{"formula": "LiGeBiTe3", "sg": "#156", "xc": "r2SCAN", "hole eff. mass (directional harmonic avg.) [m0]": 0.368}
{"formula": "Na2PtS2", "sg": "#71", "xc": "LDA", "average volume per atom [Å³ per atom]": 19}
{"formula": "Nb2C", "sg": "P-3m1", "case": "Ti substituting for Nb, 1 in 18", "xc": "r2SCAN", "N(E) within ~0.4 eV of E_F [states/eV per atom]": 0.450}
{"formula": "Zr4PdAg", "sg": "#123", "case": "Pd(Ag)^{0} center, 24 atoms/cell", "xc": "r2SCAN+SOC", "N(E) within ~0.4 eV of E_F [states/eV per atom]": 0.617}
{"formula": "MoMn2Si", "sg": "#12", "xc": "HSE06", "B_0 [GPa]": 285}
{"formula": "Sr2Ca2In2N", "sg": "#141", "case": "(110) surface, 7.3 Å thick film", "xc": "r2SCAN", "N(E) within ~0.2 eV of E_F [states/eV per atom]": 0.474}
{"formula": "CdAl2SnO6", "sg": "#146", "case": "Cd(Al)^{0} center (site 1 of 2), 40 atoms/cell", "xc": "mBEEF", "total spin moment per cell [Bohr magnetons]": 1, "highest spin magnetic moment among all atomic sites [Bohr magnetons]": 0.122}
{"formula": "ruthenium diboride", "sg": "#59", "case": "vanadium replacing Ru, 1-in-8 replacement", "xc": "r2SCAN+D3(BJ)", "N(E) within ~0.4 eV of E_F [states/eV per atom]": 0.187}
{"formula": "SrPtZn", "sg": "#62", "case": "(010) surface, 4.4 Å thick film", "xc": "r2SCAN+SOC", "workfunction [eV]": 2.5}
{"formula": "TiAl3-type VPt3", "case": "Sn(V) center, 1-in-9 replacement", "xc": "SevenNet-l3i5 (machine-learned potential)", "substitution energy E_sub [eV]": 0.4}
{"formula": "Ta2MoCo9", "sg": "#164", "case": "(0001) surface, 18.6 Å thick film", "xc": "r2SCAN", "average distance from each atom to its closest neighbor [Å]": 2.482, "film thickness (nucleus to nucleus) [Å]": 16.47, "shortest interatomic distance [Å]": 2.401}
{"formula": "Sr3Nb4O12", "sg": "Im-3", "case": "neutral Sr-on-Nb antisite, 38-atom cell", "xc": "HSE06", "N(E) within ~0.4 eV of E_F [states/eV per atom]": 0.075}
{"formula": "CuAuInAlTe4", "sg": "#82", "xc": "Hartree-Fock", "average volume per atom [Å³ per atom]": 34}
{"formula": "rhombohedral antimony", "sg": "#166", "case": "Y(Sb) center, with 6.25% yttrium", "xc": "r2SCAN", "N(E) within ~0.4 eV of E_F [states/eV per atom]": 0.147}
{"formula": "Ca2Pd9Bi", "sg": "#123", "case": "V(Ca)^{0} center, 24 atoms per supercell, pure elements as reference", "xc": "HSE06", "remark": "doubtful: it includes the strain energy of another functional's geometry", "energy of formation [eV]": 4.3}
{"formula": "La2AuIn8", "sg": "#123", "case": "Pt(Au) center, 1-in-4 replacement", "xc": "HSE06", "N(E) within ~0.4 eV of E_F [states/eV per atom]": 0.361}
{"formula": "Zr2TaS6", "case": "V(S)^{0} center (next to 2 Ta and 1 Zr) in a sheet, 27 atoms/cell", "xc": "mBEEF", "workfunction [eV]": 5.5}
{"formula": "BaSrUNiO6", "sg": "#216", "xc": "PBEsol", "density ρ [g/cm^3]": 7.494, "average distance from each atom to its closest neighbor [Å]": 2.200, "unit cell dimension a [Å]": 8.181, "avg. distance from Ba to its 12 NNs [Å]": 2.892, "avg. distance from Sr to its 12 NNs [Å]": 2.892}
{"formula": "Mg2Ru2Sn", "sg": "#127", "xc": "MACE-MPA-0 (machine-learned potential)", "average volume per atom [Å³ per atom]": 18}
{"formula": "LaRuNAs", "sg": "P4/nmm", "case": "(100) surface, 4.0 Å film", "xc": "MVS", "N(E) within ~0.2 eV of E_F [states/eV per atom]": 0.623}
{"formula": "CrB-type ScGa", "case": "(100) surface, 7.9 Å thick film", "xc": "HISS", "remark": "doubtful: it includes the strain energy of another functional's geometry", "surface energy γ [J/m^2]": 1.7}
{"formula": "h-TiAl2", "xc": "LDA", "N(E) within ~0.4 eV of E_F [states/eV per atom]": 0.490}
{"formula": "Ni2CuAl2", "sg": "#160", "case": "Ni(Cu)^{0} center, 35 atoms/cell", "xc": "PBEsol", "N(E) within ~0.4 eV of E_F [states/eV per atom]": 0.575}
{"formula": "iron", "sg": "#191", "case": "(11-20) surface, 3.8 Å thick film", "xc": "PBEsol", "net magnetic moment μ [μB per atom]": 2.6}